DFT results

| formula | system | method | remark | isotropic ¹⁷O hyperfine constant A_iso [MHz] | axial component of the ¹⁷O hyperfine tensor, (A∥ − A_iso)/2 [MHz] | ¹⁷O quadrupole coupling constant [MHz] | integrated spin magnetization in the atom's Voronoi volume [electrons] |
|---|---|---|---|---|---|---|---|
| low quartz (SiO₂) | Ga_Si-N_O pair, charge +1, spin 1/2, about C1 symmetry, nucleus: O with 2 Si at 1.59 to 1.63 Å, 2.72 Å from the atom with the most spin | PBEsol on HSE06 geometries | - | -5.32 | -5.34 | -5.01 | 0.030 |
| baddeleyite-type HfO₂ | Ruᵢ, charge +2, spin 1, about Ci symmetry, nucleus: O with 1 Ru at 2.00 Å and 3 Hf at 2.18 to 2.21 Å, 2.0 Å from the atom with the most spin, mean of 2 alike | PBEsol on HSE06 geometries | the ground state is unsure | -2.24 | -5.50 | -3.16 | 0.080 |